First-principles data

* PdGeF$_{8}$ in Imm2: r2SCAN meta-GGA calculated band gap 0.98 eV